DFT (LDA) predicts that Sc6Co3NiZn2 (I4mm) (remark: doubtful: it includes the strain energy of another functional's geometry) has an energy of mixing from Sc3Co2Zn and Sc3Ni2Zn in the P4/mmm structure of 2.447 meV/atom.